According to PBE0-D3(BJ)//ωB97X-D3(BJ), the gas-phase dissociative ionization e⁻ + AlMe2(iBu) → AlMe2⁺ + iBu + 2 e⁻ (remark: not checked against measurements) has a thermochemical reaction threshold ΔE(0 K) of 9.39 eV.